Al₅IrZr in P4/mmm by r2SCAN meta-GGA -> shear modulus 79 GPa, modulus of elasticity in tension 197 GPa
monoclinic NiLuO₃ by HSE06 hybrid DFT -> calculated minimum direct band gap 2.09 eV, ρ 9.10 g cm⁻³, ΔE vs. competing phases 58 meV atom⁻¹
TlNbSe2 in P-6m2 by r2SCAN meta-GGA -> formation enthalpy -0.82 eV/atom
D022 Al₃Ta by r2SCAN meta-GGA -> ρ 6.95 g cm⁻³, ΔE vs. competing phases -119 meV atom⁻¹, cohesive energy (E_coh) 5.05 eV/atom, DOS(EF) 0.16 per eV per atom [observed: density 7.02 g/cm³ (given as specific gravity), cohesive energy 4.79 eV per atom (DO22, derived from heat of formation)]